diffusion of carbon atoms through the body-centred cubic molybdenum lattice
functional: DFT-PBEsol
remark: the same calculation in r2SCAN missed its lab check
migration barrier of the interstitial C: 1.33 eV

diffusion of C through the fcc Rh lattice
functional: RPBE
remark: the same calculation in r2SCAN missed its lab check
migration barrier of the interstitial C: 1.54 eV

carbon migration along a Σ5 [001](210) symmetric tilt grain boundary of bcc-Nb
functional: RPBE
remark: the same calculation in r2SCAN missed its lab check
activation energy for migration of interstitial C along [001]: 1.38 eV
activation energy for migration of interstitial C along [1$\bar{2}$0]: 1.93 eV

C diffusion along the coincidence interface of Rh(111) with Ti-terminated TiN(111), matched at 16:13 surface cells, rotated by 13.9°, TiN strained by -0.4% and -0.4%
functional: DFT-r2SCAN
remark: this method missed its lab check; an idealized interface
activation energy for migration of interstitial C along [$\bar{1}$01]: 2.15 eV
activation energy for migration of interstitial C along [1$\bar{2}$1]: 2.15 eV

in-plane diffusion of C in the Σ3 (112)/[1$\bar{1}$0] symmetric tilt GB of BCC W
functional: RPBE
remark: the same calculation in r2SCAN missed its lab check
activation energy for migration of interstitial C along [1$\bar{1}$0]: 2.32 eV
activation energy for migration of interstitial C along [11$\bar{1}$]: 2.54 eV